## C₂H₅NO₂ (No. 1), at 4 gigapascals
RPA@r2SCAN results
H − H(P31): -2.21 meV/atom